First-principles data

| compound | space group | system | functional | electron affinity [eV] |
|---|---|---|---|---|
| GaAlN2 | - | (11-20) slab, ≈8-Å-thick layer | PBEsol | 3.61 |
| CuBiOTe | P4/nmm, no. 129 | (100) surface plane, slab thickness = 8.0 Å | PBE | 3.70 |